{"formula": "(NO)(PF6)", "sg": "P-1", "xc": "the Bethe-Salpeter equation for an X-ray absorption spectrum (on r2SCAN's bands)", "cross-section at the first peak of the O K edge by the Bethe-Salpeter equation [Mb]": 10.13}